First-principles data

Task: estimate the SevenNet-0 (machine-learned potential) result for SrSb4O6Br2 (I4/mmm, No. 139) (remark: doubtful: it includes the strain energy of another functional's geometry).
Answer: E_f -1.5 eV/atom

Task: estimate the rVV10 result for C28H12F4N4O2S2 (P-1) (at 3 GPa) (remark: doubtful: the cell isn't fully relaxed).
Answer: me* 1.35 m₀

Task: estimate the GW (G0W0 from HSE06) result for C20H20S2 (P-1) (at 1 GPa).
Answer: calculated E_gap 4.6 eV

Q: What does PBEsol give for Ni2RuGe4 (R-3m, No. 166)?
A: The density of states within about 0.2 eV of the Fermi energy is 0.495 states/eV per atom.

Q: What does LDA give for Pt5Mo (P4/mmm, No. 123) (remark: doubtful: it includes the strain energy of another functional's geometry)?
A: The E_f is -0.2 eV/atom.

Q: What does r2SCAN-L give for In5NiY3 (P-62m, No. 189)?
A: The density of states within about 0.2 eV of the Fermi energy is 0.364 states/eV per atom.

Q: What does HSE06 give for MoNb2HfC4 (C2/m, No. 12) (uniaxial strain ε = +0.75% along [001])?
A: The density of states within about 0.2 eV of the Fermi energy is 0.302 states/eV per atom.

Task: estimate the PBEsol result for CdCu2GeS2Te2 (Ama2, No. 40) (+2.4% biaxial strain in (100), no Poisson relaxation).
Answer: density of states within about 0.4 eV of the Fermi energy 0.213 states/eV per atom, E_strained − E_unstrained 11.17 meV/atom and direction-averaged in-plane stress σip (positive for tension) 3.060 GPa

Q: What does r2SCAN give for Au2Cs2SeS5 (C2, No. 5)?
A: The E_f is -0.6 eV/atom.

Q: What does PET-OMat-S (machine-learned potential) give for ZnHf2C (P63/mmc, No. 194)?
A: The bulk modulus B0 is 121 GPa.

Task: estimate the HSE06 result for ScB3N4 (Amm2, No. 38) (Ima2 configuration).
Answer: optical transition energy (median) 8.650 eV

Q: What does PBE0-1/3 give for HgCd2MgS4 (I-42m, No. 121) (uniaxial [100] strain of +1.6%, laterally clamped)?
A: The calculated minimum vertical band gap is 3.329 eV and the optical transition energy (median) is 8.149 eV.

Q: What does r2SCAN+rVV10 give for CdCo2RhSc4 (R-3m, No. 166) (remark: doubtful: it includes the strain energy of another functional's geometry)?
A: The E_f is -0.5 eV/atom.

Task: estimate the HSEsol result for Y3Cu2Au (P4/mmm).
Answer: calculated E_gap 0.0 eV

Q: What does GW (G0W0 from r2SCAN) give for ZnI2 (R-3m)?
A: The calculated E_gap is 3.3 eV.
When ZnI2 (I41/acd) is measured, the band gap is 4.75 eV.

Task: estimate the r2SCAN result for In2CN2O2 (P63/mmc, No. 194).
Answer: calculated minimum vertical band gap 2.574 eV

Task: estimate the HSE06 result for Ca2Pd6Ga (C2/m) (+2% uniaxial strain along [100], other dimensions held).
Answer: density of states within about 0.2 eV of the Fermi energy 0.245 states/eV per atom, E_strained − E_unstrained 3.134 meV/atom and uniaxial normal stress (compression negative) 2.674 GPa

Task: estimate the PBEsol result for NiNb8 (I4/mmm, No. 139).
Answer: density of states within about 0.2 eV of the Fermi energy 0.981 states/eV per atom

Task: estimate the HSE06 result for KLiCrO4 (I-4) (+2% biaxial strain in the (001) plane, other dimensions held).
Answer: calculated minimum vertical band gap 4.671 eV, E_strained − E_unstrained 2.038 meV/atom and direction-averaged in-plane stress σip (positive for tension) 1.128 GPa

Task: estimate the PET-MAD-S 1.6 (machine-learned potential) result for TlPd7 (Fm-3m, No. 225).
Answer: bulk modulus B0 152 GPa

Task: estimate the DD-r2SCANH result for yttrium tantalate (YTaO4) (Cmc21, No. 36).
Answer: calculated E_gap 5.8 eV
As measured, YTaO4 (phase not stated) has an optical gap of 5.1 eV (absorbance spectrum).

Q: What does r2SCAN give for HfZrO4 (I41/a) (+1% biaxial strain in the (001) plane)?
A: The atomic volume is 11 Å³ per atom.

Task: estimate the SCAN result for Bi2SiN2O2 (P-3m1, No. 164).
Answer: optical absorption threshold at 10 per micron 2.466 eV, power reflection coefficient at 589 nm 24.95 %, index of refraction at 589 nm 2.967, 589 nm extinction coefficient 0.275, index of refraction at 193 nm 1.864 and 193 nm extinction coefficient 1.914

Q: What does PBEsol give for Zn5Ag (P4/mmm, No. 123)?
A: The theoretical density is 8.306 g/cm³, the average nearest-neighbor distance is 2.697 Å, the unit-cell parameter a is 2.760 Å, the c lattice constant is 11.41 Å and the mean bond length between the Zn site and its 12 nearest neighbours is 2.727 Å.